DFT results

According to DFT-LDA, CrFeCoPb (F-43m) has a formation energy per atom of 0.5 eV/atom.
According to HSE06 hybrid DFT, Cu₄MnSe₄ (I4̄2m) (at 8 GPa) has a net spin moment of 0.4 μ_B/atom.